{"compound": "C2Cl4N3As", "space_group": "Cmcm", "method": "r2SCAN", "average electron effective mass [mₑ]": 1.44}
{"compound": "Zr2NbNi4Si4", "space_group": "Imm2", "method": "MACE-MPA-0 (machine-learned potential)", "V/N [Å^3/atom]": 14.0}
{"compound": "Pb2STe", "space_group": "P4/mmm", "method": "SevenNet-l3i5 (machine-learned potential)", "bulk modulus B [GPa]": 40}
{"compound": "Na4LiI5", "space_group": "R-3m", "system": "+2% biaxial strain in the (11-20) plane", "method": "r2SCAN", "calculated lowest direct bandgap [eV]": 4.378}
{"compound": "Nb8Cu", "space_group": "I4/mmm", "method": "HSE06", "DOS near EF (about ±0.2 eV) [states/eV per atom]": 0.854}
{"compound": "Ga2AlP3", "space_group": "Cm", "system": "+2% biaxial strain in the (010) plane", "method": "PET-OMAD-S (machine-learned potential)", "total energy per atom referenced to zero strain [meV per atom]": 8.226, "mean in-plane stress (negative in compression) [GPa]": 3.189}
{"compound": "Ba4Mg3Zn", "space_group": "P4/mmm", "system": "+1.2% biaxial strain in the (001) plane", "method": "HSE06", "V/N [Å^3/atom]": 40.9}
{"compound": "TiCo2Al5", "space_group": "P2/m", "method": "PBEsol", "remark": "without LO-TO splitting", "highest phonon wavenumber at q = 0 (without LO–TO splitting) [cm^-1]": 447}